Computed values

r2SCAN gives Hf$_{4}$C$_{2}$O (001) in C2/m an E$_{surf}$ of 1.73 J/m^2.
r2SCAN gives ZrAuIn (331) in F$\bar{4}$3m (remark: may be polar) an E$_{surf}$ of 1.70 J/m^2.
r2SCAN predicts that Laves phase Mg$_{2}$Cu$_{3}$Si (10$\bar{1}$1) has an E$_{surf}$ of 1.51 J/m^2.
PBEsol gives Cr$_{3}$Si$_{4}$ (110) in I4/mmm (nonmagnetic calculation) an E$_{surf}$ of 2.06 J/m^2.
r2SCAN gives Mn$_{3}$Co$_{2}$ (20$\bar{2}$5) in R$\bar{3}$m an E$_{surf}$ of 2.12 J/m^2.
r2SCAN predicts that the (20-21) surface of Ti6ZnSn in P-6m2 has an E$_{surf}$ of 1.74 J/m^2.
PBEsol predicts that Sc$_{3}$AlC$_{4}$ (001) in Immm has an E$_{surf}$ of 1.88 J/m^2.
r2SCAN gives Sc$_{2}$SnO$_{5}$ (20$\bar{1}$) in C2/c an E$_{surf}$ of 0.88 J/m^2.
r²SCAN+D4 predicts that a (100) slab of guanajuatite (Bi$_{2}$Se$_{3}$) has an E$_{surf}$ of 0.22 J/m^2.
r²SCAN+U gives spinel CdFe$_{2}$O$_{4}$ (331) in Fd$\bar{3}$m an E$_{surf}$ of 1.35 J/m^2.
r2SCAN gives the (112) surface of Nb3V5 in Cmmm an E$_{surf}$ of 2.28 J/m^2.
r2SCAN gives Rh$_{2}$Ge$_{3}$ (10$\bar{1}$1) in P6$_{3}$/mmc an E$_{surf}$ of 1.20 J/m^2.
r2SCAN predicts that Pd$_{12}$Au$_{6}$Sn (01$\bar{1}$2) in R$\bar{3}$ has an E$_{surf}$ of 1.50 J/m^2.
r²SCAN+U gives Mn$_{3}$Al$_{2}$Si$_{3}$O$_{12}$ (100) in Ia$\bar{3}$d (remark: may be polar) an E$_{surf}$ of 1.67 J/m^2.
r²SCAN+rVV10 gives Zr$_{3}$O (01$\bar{1}$2) in R$\bar{3}$c an E$_{surf}$ of 2.21 J/m^2.
r2SCAN gives Hf$_{5}$Zr$_{5}$Ga$_{6}$ (100) in Amm2 an E$_{surf}$ of 1.88 J/m^2.